Crystal & Symmetry & Method & Result \\
\hline
C9H6BrNO & C2/c & r2SCAN+rVV10 & dNN(H–O) 1.01 Å; dNN(C–H) 1.08 Å; dNN(C–N) 1.32 Å; dNN(C–O) 1.33 Å; C–C nearest-neighbor distance 1.37 Å; dNN(C–Br) 1.89 Å \\
PbUZrO6 & No. 163 & r2SCAN meta-GGA & dNN(U–O) 2.09 Å; dNN(Zr–O) 2.11 Å; dNN(Pb–O) 2.59 Å \\
TmRhIn & No. 189 & r2SCAN meta-GGA & dNN(Rh–In) 2.72 Å; dNN(Tm–Rh) 2.96 Å \\
CaMn2Si2C & No. 123 & r2SCAN meta-GGA & dNN(Mn–C) 2.00 Å; Si–Si nearest-neighbor distance 2.42 Å; dNN(Ca–C) 2.70 Å \\
RbSnVBr6 & P312 & r2SCAN+U+rVV10 & dNN(V–Br) 2.61 Å; dNN(Sn–Br) 2.81 Å; dNN(Rb–Br) 3.36 Å \\
CuPdO3 & No. 36 & r2SCAN meta-GGA & dNN(Cu–O) 1.93 Å; dNN(Pd–O) 2.01 Å \\
NaBrO4·H2O & No. 15 & r2SCAN meta-GGA & dNN(H–O) 0.97 Å; dNN(Br–O) 1.62 Å; dNN(Na–O) 2.36 Å \\
Y2Al & No. 194 & r2SCAN meta-GGA & dNN(Y–Al) 3.04 Å; Y–Y nearest-neighbor distance 3.34 Å \\
In2NpBr3F3 & Imm2 & r2SCAN meta-GGA & dNN(Np–F) 2.35 Å; dNN(In–F) 2.87 Å; dNN(In–Br) 3.03 Å \\
Cu3PdO6 & No. 10 & r2SCAN meta-GGA & dNN(Cu–O) 1.76 Å; dNN(Pd–O) 1.98 Å \\
Nb2Te2Se & No. 12 & r2SCAN meta-GGA & dNN(Nb–Se) 2.66 Å; dNN(Nb–Te) 2.72 Å \\
MnAl5 & No. 189 & r2SCAN meta-GGA & Al–Al nearest-neighbor distance 2.64 Å; dNN(Mn–Al) 2.74 Å \\